DFT results

- loss of one H atom from adsorbed CHCHCHCCH to the Ru(10-11) surface, leaving CHCCHCHC* and H*: r2SCAN+rVV10//rev-vdW-DF2 (remark: the same calculation in rev-vdW-DF2 missed its lab check) activation barrier from the adsorbed reactant 0.38 eV
- Br_ad on the Si-terminated (112) facet of tetragonal MoSi2: optB88-vdW//rev-vdW-DF2 (remark: the same calculation in rev-vdW-DF2 missed its lab check on binding energies) harmonic free energy of adsorption at 10 Pa (200 °C) -2.28 eV, harmonic free energy of adsorption at 10 Pa (300 °C) -2.08 eV, harmonic free energy of adsorption at 10 Pa (400 °C) -1.88 eV
- 4H-SiC(0001), with one H on each top Si atom, after adsorbing 6.1 O per nm², reaction H2O(g) → O(surface) + H2(g), 0.98 nm² surface cell: r2SCAN+rVV10 (remark: this method missed its lab check on metals; a rebuilt layer, which a real surface needn't reach; on the hexagonally stacked one of this polytype's two terraces; this coverage is unstable against its neighbours, or a lower structure was missed) mean reaction energy (from zero up to this coverage) -1.38 eV
- gas-phase ion-pair formation e⁻ + Ir(hfac)(cod) → Ir(cod)⁺ + hfac⁻ + e⁻, cod: 1,5-cyclooctadiene, hfac: hexafluoroacetylacetonato: B2GP-PLYP-D3(BJ)//ωB97X-D3(BJ) (remark: not checked against measurements) thermochemical threshold energy at 0 K 7.33 eV
- periclase (MgO), S dopant on an O site, M_tot = 1 μ_B at q = +1, M_tot = 0 μ_B at q = 0: HSE06 + one-dimensional multiphonon theory (remark: the carrier changes its orbital on the way; from an extrapolated curve; such values missed their lab check badly, and real capture can be far faster) direct multiphonon capture cross-section at 300 K (hole capture at charge 0) 7.9e-15 cm², direct multiphonon capture cross-section at 150 K (hole capture at charge 0) 1.1e-14 cm², direct multiphonon capture cross-section at 450 K (hole capture at charge 0) 6.2e-15 cm², direct multiphonon capture coefficient at 300 K (hole capture at charge 0) 6.1e-08 cm³/s, activation energy of the capture cross-section near 300 K (hole capture at charge 0) -0.01 eV
- surface reaction NiCl2(ads) + H(ads) → NiCl(ads) + HCl(ads) on Ni/Si-terminated NiSi(111): RPBE//rev-vdW-DF2 (remark: this method puts whole depositions too far uphill) reaction energy (each species adsorbed separately) 0.94 eV
- reaction [Pt(H2O)4]²⁺ + C2H7NO ⇌ [Pt(C2H7NO)(H2O)2]²⁺ + 2 H2O in aqueous solution, ligand, in any protonation state: ethanolamine: PBE0-D3(BJ)/SMD//B3LYP-D4 with 12 explicit outer waters (remark: the same calculation in ωB97M-V/SMD missed its lab check; the method's mean absolute error on like measurements is 2.2 log units) log10 of the binding constant at 25 °C 14.8
- reaction Ta((CH3)3CN)* → Ta(CH3C(CH2)(CH3)N)* + H* on Si-terminated TaSi2(10-12): harmonic transition-state theory on optB88-vdW//rev-vdW-DF2 (remark: the same calculation in rev-vdW-DF2 missed its lab check on barriers; the barrier may be too low, as DFT didn't follow the whole path) log10 of the forward rate constant in s⁻¹ (200 °C) 3.7, log10 of the forward rate constant in s⁻¹ (300 °C) 5.4, log10 of the forward rate constant in s⁻¹ (400 °C) 6.5, log10 of the backward rate constant in s⁻¹ (300 °C, per site at unit coverages) 3.9
- (111) surface of iridium with 25% of its fcc hollows occupied by oxygen in a 2×2 superstructure, surface Ir atom (bonded to 9 Ir, and to I of the adsorbate; 1.2 Å below the adsorbate-free surface's top heavy atom; one of 4 alike) beside reacted HfI4 (split into HfI3 (on Ir and O) and I (on Ir)), surface coverage 0.98 nm⁻²: r2SCAN on r2SCAN+rVV10 geometries (remark: other products may be lower) Bader charge of Ir (ground state) -0.04 e, Bader charge of Ir (with the core hole, counting its charge) -0.20 e, range of the initial-state Ir 4f7/2 shifts over the like atoms (highest less lowest) 0.21 eV
- an adlayer of NH2 on Si-terminated tetragonal WSi2(112), 1.24 nm² cell: optB88-vdW//rev-vdW-DF2 (remark: not checked against measurements; the surface itself rearranges) mean formation energy per adsorbate (13.7 per nm², against NH3(g) and H2(g)) -0.56 eV, mean formation energy per adsorbate (16.1 per nm², against NH3(g) and H2(g)) -0.32 eV
- monoclinic ZrO2 (P21/c), Cu on Zr's site, charge -2, spin 1/2, about C1 symmetry, nucleus: O with 1 Cu at 2.10 Å and 3 Zr at 2.14 to 2.26 Å, 2.1 Å from the atom with the most spin: HSE net p spin on the atom (in its PAW sphere) 0.055 electrons
- amorphous In-Ga-Zn-O (In:Ga:Zn = 3:1:1), In atom (neighbours O at 2.02, 2.11, 2.19 and 2.19 Å; H at 1.91 Å; nearest metal In at 3.04 Å; 1.91 Å from the defect) at interstitial H (charge -1; as H on metal; nearest metals In at 1.9 Å, In at 1.9 Å, Ga at 2.7 Å, Zn at 3.0 Å and Zn at 3.0 Å): HSE06 on r2SCAN geometries (remark: such values missed their lab check, which had only other elements; a learned potential made the glass; usually not the lowest form at this charge; includes a lasting rearrangement of the glass) quadrupole coupling C_Q of ¹¹⁵In -254 MHz, field-gradient asymmetry η 0.70
- isolated neutral N–Si diatomic system, lowest state found, referenced to the free atoms: scalar-relativistic LDA (remark: not checked against measurements; the basis may hold a barely bound electron too tightly) interaction energy (0.15 Å apart) 3880.7 eV
- Si-I, Zn–N complex (Zn_Si–N_Si), charge 0, spin 1/2, about Cs symmetry, nucleus: Si with 4 Si at 2.36 to 2.38 Å, 3.86 Å from the atom with the most spin, mean of 2 alike: HSE (remark: the isotropic part lacks core polarization) isotropic ²⁹Si hyperfine coupling a -12.0 MHz, axial ²⁹Si hyperfine coupling b (A∥ = a + 2b) -4.62 MHz
- an extra Cl atom in amorphous Ta4N5, in one cell, at the highest saddle of the easiest endless path, with nearby atoms Ta 2.36, N 2.38, N 2.43, N 2.52, N 2.52, Ta 2.58, Ta 2.63, Ta 2.99 Å away: r²SCAN (remark: a learned potential made the glass) Bader charge of Cl -0.63 e, rough partial volume of Cl 13.9 Å³, largest displacement of a host atom (one of N) 0.78 Å
- single Ni adatom on a monolayer of Ni adopting the in-plane lattice of Cu(111): r2SCAN+rVV10 (remark: this method missed its lab check on metal adatoms; the added element's arrangement is assumed) adsorption energy from the free atom (negative if bound) -3.703 eV
- the aqueous cleavage of the Si-N bond of Si(NH2)3-NH2 (a cluster model of silicon nitride) by water (helped by acetic acid), 3 further explicit waters, etchant at 1 mol/L, associative path: PBE0-D3(BJ)/SMD//B3LYP-D4 (remark: this method missed its lab check; in ωB97M-V/SMD it lies below a neighboring minimum, so is no barrier from that side) Gibbs energy of the second transition state relative to the separated reactants (H transfer, 25 °C) -16.6 kJ/mol
- the gas-phase dissociative ionization e⁻ + TeOF3 → TeOF2⁺ + F + 2 e⁻: CCSD(T)//ωB97X-D3(BJ) (remark: not checked against measurements) thermochemical threshold energy at 0 K 12.94 eV
- gas-phase dissociative electron attachment e⁻ + SnH3(NMe2) → SnH2(NMe2) + H⁻: ωB97M-V//ωB97X-D3(BJ) (remark: not checked against measurements) thermochemical threshold energy at 0 K 2.24 eV
- gaseous SnH3(NiPr2), name: (diisopropylamido)trihydridotin: ωB97M-V//ωB97X-D3(BJ) change in the cation's energy on relaxing from the neutral's geometry -0.47 eV
- a parallel bilayer of SnS2 on HfS2 in AbC BcA stacking, sites lettered from the bottom, anions in capitals, strained to a common lattice: DFT-LDA (remark: not checked against measurements) valence band maximum relative to the vacuum above -6.541 eV, conduction band minimum relative to the vacuum above -5.592 eV
- Nb atom inserted into amorphous Ti37Al27C36, geometry-optimized from the largest cavities, site average: r²SCAN (remark: not checked against measurements; a learned potential made the glass) solution energy (against bulk Nb) 0.03 eV
- the aqueous reaction H2O2 + Zr(OH)3(OZrF(OH)2) → ZrF(OH)2(OOH) + Zr(OH)4, undissociated molecules at 1 mol/L in pure water, no explicit solvent: DLPNO-CCSD(T)/CBS//B3LYP-D4 plus ωB97M-V/SMD solvation (remark: checked against only a few measurements) Gibbs energy of reaction at 25 °C 9.0 kJ/mol
- bare Mo(110) slab, Mo(CO)6 adsorbed on a full inhibitor layer of pivalic acid (bound by tBuCOOH → C5H9O* + O* + ½ H2; 2.6 per nm²), 1.54 nm² supercell: r2SCAN+rVV10 (remark: not checked against measurements) molecular adsorption energy (negative if bound) -0.45 eV